First-principles data

DFT-r2SCAN gives CaY2Zr3N6 in C2/m a modulus of rigidity (G) of 151 GPa, a Young's modulus of elasticity of 363 GPa, a Poisson coefficient of 0.20, a ρ of 6.06 g/cm^3, a bulk modulus of elasticity of 204 GPa and a universal elastic anisotropy index of 0.02.
r2SCAN+rVV10 predicts that La₄InSb₂ in I-42d has a modulus of rigidity (G) of 27.5 GPa, a Young's modulus of elasticity of 70.3 GPa, a Poisson coefficient of 0.28, a ρ of 6.59 g/cm^3, a bulk modulus of elasticity of 52.7 GPa and a universal elastic anisotropy index of 0.29.
DFT-r2SCAN gives Sr2Sn3O8 in C2/m a modulus of rigidity (G) of 46.3 GPa, a Young's modulus of elasticity of 122 GPa, a Poisson coefficient of 0.32, a ρ of 5.64 g/cm^3, a bulk modulus of elasticity of 112 GPa and a universal elastic anisotropy index of 0.73.
r2SCAN+rVV10 gives Ca₃Cu₂O₄Br₂ in I4/mmm a modulus of rigidity (G) of 40.4 GPa, a Young's modulus of elasticity of 98.3 GPa, a Poisson coefficient of 0.22, a ρ of 4.54 g/cm^3, a bulk modulus of elasticity of 35.5 GPa and a universal elastic anisotropy index of 3.9.